Y<sub>2</sub>Pt<sub>3</sub>PdGe<sub>4</sub> (P-4m2, #115), neutral Pt monovacancy (V<sub>Pt</sub>) (4-fold site), 30 atoms per supercell / rev-vdW-DF2 / density of states within about 0.4 eV of the Fermi level: 0.497 states/eV per atom